According to DFT-r2SCAN, F at an interstitial site (F_i) in RuO2 (space group P42/mnm) (another low site, F next to 2 Ru and 4 O, host O displaced off the lattice sites, 1.19 Å from the nearest ideal O site) (remark: run without spin, though r2SCAN would give the crystal moments) has a d_min(F-Ru) of 2.00 angstrom and a d_min(F-O) of 2.13 angstrom.

According to DFT-r2SCAN, the F-decorated (10-13)[1-210] symmetric tilt grain boundary in hcp Ru (substituting for Ru, 2.25 solute atoms per nm²) has a minimum F–Ru separation of 2.06 angstrom, a Q_Bader of solute F of -0.70 e and an expansion normal to the boundary relative to the clean boundary of -0.03 angstrom.